Computed values

[DFT-PBEsol] SiO₂(101) (α-cristobalite, 4.9 single silanols/nm²), band of the Si-O stretch of O bonded to Si and Zn (one mode per cell) at the reacting site after the step Zn-O-H* + HfCl4 → Zn-O-HfCl3* + HCl (earlier: ZnMe2 binds at O-H and loses Me as CH4, then H2O replaces the grafted group's Me with OH, releasing CH4), A_cell = 1.6 nm² (remark: such values missed their lab check in r2SCAN+rVV10; the product may have lower forms): vibrational frequency in the harmonic approximation = 1053 1/cm